{"formula": "3-atom iron nucleus on the clean monoclinic HfO₂(-111) surface", "case": "minimum-energy configuration found, non-reacted with the surface", "xc": "rev-vdW-DF2", "remark": "the same calculation in r2SCAN+rVV10 missed its lab check", "energy per atom relative to the bulk metal [eV]": 2.09, "binding energy per atom against free atoms (positive if bound) [eV]": 2.95}
{"formula": "Rh6 adsorbed on CH₃-terminated α-cristobalite SiO₂(101) (4.9 Si-CH₃/nm²)", "case": "minimum-energy configuration found, non-reacted with the surface", "xc": "rev-vdW-DF2", "remark": "the same calculation in r2SCAN+rVV10 missed its lab check; rests on an intact structure that is metastable against reacting with the surface", "energy per atom relative to the bulk metal [eV]": 2.66, "binding energy per atom against free atoms (positive if bound) [eV]": 3.45, "energy to split into adsorbed clusters of 4 and 2 atoms [eV]": 3.64, "energy to split into adsorbed clusters of 3 and 3 atoms [eV]": 4.61}
{"formula": "2-atom Ir cluster on a free-standing MoS₂ monolayer with 1/16 of the top-layer S atoms removed", "case": "minimum-energy configuration found, non-reacted with the surface", "xc": "PBEsol", "remark": "the same calculation in r2SCAN+rVV10 missed its lab check", "energy per atom relative to the bulk metal [eV]": 2.40, "binding energy per atom against free atoms (positive if bound) [eV]": 5.97}
{"formula": "clean TiN(100) surface with an adsorbed Pd_3 cluster", "case": "minimum-energy configuration found, non-reacted with the surface", "xc": "r²SCAN+rVV10", "remark": "this method missed its lab check; this method wrongly makes the bulk metal magnetic", "energy per atom relative to the bulk metal [eV]": 1.12}
{"formula": "adsorbed Cu5 cluster on fully passivated Si(100)-(2×1) with one Si–OH and one Si–H bond per dimer and every OH on the same side of the dimer row", "case": "minimum-energy configuration found, non-reacted with the surface", "xc": "r²SCAN+rVV10", "remark": "this method missed its lab check; an atom lies within the surface; rests on an intact structure that is metastable against reacting with the surface", "energy per atom relative to the bulk metal [eV]": 1.24, "binding energy per atom against free atoms (positive if bound) [eV]": 2.89, "energy to split into adsorbed clusters of 3 and 2 atoms [eV]": 1.23}
{"formula": "cluster of 6 W atoms on a single layer of 1T-PtSe₂", "case": "minimum-energy configuration found, non-reacted with the surface", "xc": "rev-vdW-DF2", "remark": "the same calculation in r2SCAN+rVV10 missed its lab check; a larger cell may hold a lower, longer shape; rests on an intact structure that is metastable against reacting with the surface", "energy per atom relative to the bulk metal [eV]": 2.82, "binding energy per atom against free atoms (positive if bound) [eV]": 5.91, "energy to split into adsorbed clusters of 4 and 2 atoms [eV]": 5.88, "energy to split into adsorbed clusters of 3 and 3 atoms [eV]": 5.50}
{"formula": "5-atom Co nucleus on a Rh(111) substrate", "case": "minimum-energy configuration found, non-reacted with the surface", "xc": "r²SCAN+rVV10", "remark": "this method missed its lab check; the slab's magnetism may be an artefact; the reference is hcp Co, though this method puts fcc lower", "energy per atom relative to the bulk metal [eV]": 0.61}
{"formula": "2-atom Cu nucleus on a Ru(0001) substrate", "case": "minimum-energy configuration found, non-reacted with the surface", "xc": "r²SCAN+rVV10", "remark": "this method missed its lab check", "energy per atom relative to the bulk metal [eV]": 0.39, "binding energy per atom against free atoms (positive if bound) [eV]": 3.75}